Computed values

half-Heusler ZnLiN (110) surface / RPBE / DFT-RPBE adsorption energy E_ads of O: 1.29 eV / ΔE_CO* (RPBE): -1.60 eV / relative adsorption energy E_ad(O) − E_ad(CO) at the RPBE level: 2.90 eV